First-principles data

compound	system	functional	remark	result
a-WO3	reaction W-O + HCl → W-Cl + H-O of one molecule with one W-O bond, at one 1.7 Å bond picked for a low transition state, with the attacked W bonded to 5 O, and the leaving O to 1 W	transition-state theory on r2SCAN+rVV10	not checked against measurements; a learned potential made the glass; other bonds change too; its cells are open ones, with large voids; rough, as the saddle's unstable mode wasn't resolved; the attacked bond doesn't fully break; no tunnelling or back reaction	log₁₀ A (pre-exponential factor A in s⁻¹, with zero-point correction, 25 °C) 12.5; log₁₀ A (pre-exponential factor A in s⁻¹, with zero-point correction, 400 °C) 11.9; log₁₀ A (pre-exponential factor A in s⁻¹, with zero-point correction, 900 °C) 11.8
borophosphosilicate glass (Si28B6P4O75, B:P:Si = 3:2:14)	reaction B-O + HBr → B-Br + H-O of one molecule with one B-O bond, attack on B in one BO3 unit, breaking a representative 1.38 Å bond to the O that bridges 1 B and 1 P at 142°	transition-state theory on r2SCAN+rVV10	not checked against measurements; the glass is a bond-switching model; a higher saddle may lie on the way; no tunnelling or back reaction	log₁₀ A (pre-exponential factor A in s⁻¹, with zero-point correction, 25 °C) 11.8; log10 of the rate constant in s⁻¹ from the pre-reaction complex at 400 °C 0.2; log10 of the reaction rate per bond in s⁻¹ at 400 °C, in equilibrium with the gas at 1 bar -6.9; log₁₀ A (pre-exponential factor A in s⁻¹, with zero-point correction, 400 °C) 11.8; log10 of the rate constant in s⁻¹ from the pre-reaction complex at 900 °C 5.1; log10 of the reaction rate per bond in s⁻¹ at 900 °C, in equilibrium with the gas at 1 bar -1.7
a-GeO2	reaction Ge-O + NH3 → Ge-NH2 + H-O of one molecule with one Ge-O bond, representative site, bond 1.76 Å, attacked Ge O-coordinated at 1.74, 1.75, 1.76 and 1.77 Å, leaving O 2×Ge at 126° to the bond	transition-state theory on r2SCAN+rVV10	not checked against measurements; a learned potential made the glass; other bonds change too; the highest of 2 saddles; includes the molecule's move from another atom, where it may react more easily; rough, as the saddle's unstable mode wasn't resolved; the attacked bond doesn't fully break; a higher saddle may lie on the way; no tunnelling or back reaction	log₁₀ A (pre-exponential factor A in s⁻¹, with zero-point correction, 25 °C) 13.0; log10 of the rate constant in s⁻¹ from the pre-reaction complex at 400 °C -0.8; log₁₀ A (pre-exponential factor A in s⁻¹, with zero-point correction, 400 °C) 12.6; log10 of the rate constant in s⁻¹ from the pre-reaction complex at 900 °C 4.8; log₁₀ A (pre-exponential factor A in s⁻¹, with zero-point correction, 900 °C) 12.4
hydrogenated amorphous silicon carbide (SiC:H) with 42% H (modelled as Si40C44H60)	reaction Si-C + HCl → Si-Cl + H-C of one molecule with one Si-C bond, at one 1.88 Å bond picked as typical, with the attacked Si bonded to 4 C, and the leaving C to 2 H and 2 Si at angles of 107°, 108° and 111° to the bond	transition-state theory on r2SCAN+rVV10	not checked against measurements; the glass is a bond-switching model; no tunnelling or back reaction	log₁₀ A (pre-exponential factor A in s⁻¹, with zero-point correction, 900 °C) 11.9
porous organosilicate glass (SiCOH) with a CH3:Si ratio of 2:3 (Si27C18O45H54 model)	reaction Si-CH3 + HBr → Si-Br + CH4 of one molecule with one Si-CH3 bond, one site picked for a low-lying product, d(Si–C) = 1.84 Å, attacked Si bound to 3 O + 1 C, leaving C to 3 H + 1 Si, ∠Si–C–X = 110°, 111°, 111°	transition-state theory on r2SCAN+rVV10	not checked against measurements; the glass is a bond-switching model; no tunnelling or back reaction	log₁₀ A (pre-exponential factor A in s⁻¹, with zero-point correction, 25 °C) 11.3; log10 of the rate constant in s⁻¹ from the pre-reaction complex at 400 °C -1.0; log10 of the reaction rate per bond in s⁻¹ at 400 °C, in equilibrium with the gas at 1 bar -6.0; log₁₀ A (pre-exponential factor A in s⁻¹, with zero-point correction, 400 °C) 11.7; log10 of the rate constant in s⁻¹ from the pre-reaction complex at 900 °C 4.5; log10 of the reaction rate per bond in s⁻¹ at 900 °C, in equilibrium with the gas at 1 bar -0.9
a-Hf2Si2O5N2	reaction Hf-O + NH3 → Hf-NH2 + H-O of one molecule with one Hf-O bond, for one typical 2.03 Å bond joining the target Hf (neighbors: 5 O, 1 N) to the leaving O (neighbors: 1 Si, 2 Hf, angles to this bond 84° and 131°)	transition-state theory on r2SCAN+rVV10	not checked against measurements; a learned potential made the glass; other bonds change too; includes the molecule's move from another atom, where it may react more easily; the attacked bond doesn't fully break; no tunnelling or back reaction	log₁₀ A (pre-exponential factor A in s⁻¹, with zero-point correction, 25 °C) 13.9; log₁₀ A (pre-exponential factor A in s⁻¹, with zero-point correction, 400 °C) 13.4; log₁₀ A (pre-exponential factor A in s⁻¹, with zero-point correction, 900 °C) 13.3
hydrogenated silicon-rich silicon nitride (SRN, a-SiN:H, H atomic fraction 13%) represented by Si52N56H16	reaction Si-N + HCl → Si-Cl + H-N of one molecule with one Si-N bond, at one 1.76 Å bond picked for a low product, with the attacked Si bonded to 1 H, 2 N and 1 Si, and the leaving N to 3 Si at angles of 119° and 125° to the bond	transition-state theory on r2SCAN+rVV10	not checked against measurements; the glass is a bond-switching model; the highest of 2 saddles; leaves out any barrier to the bond's final parting; a higher saddle may lie on the way; no tunnelling or back reaction	log₁₀ A (pre-exponential factor A in s⁻¹, with zero-point correction, 900 °C) 11.2
a-Al3O3N	reaction Al-N + H2 → Al-H + H-N of one molecule with one Al-N bond, for a representative 1.97 Å bond between the Al under attack (bound to 3 O, 2 N) and the leaving-group N (bound to 4 Al, at 88°, 98° and 124° to the bond)	transition-state theory on r2SCAN+rVV10	not checked against measurements; a learned potential made the glass; other bonds change too; no tunnelling or back reaction	log₁₀ A (pre-exponential factor A in s⁻¹, with zero-point correction, 25 °C) 14.4; log₁₀ A (pre-exponential factor A in s⁻¹, with zero-point correction, 400 °C) 13.6; log₁₀ A (pre-exponential factor A in s⁻¹, with zero-point correction, 900 °C) 13.3